crystal & space group & theory & volume [Å³/atom] \\
\hline
MnSi2 & Fm-3m & HSE06 & 14.3 \\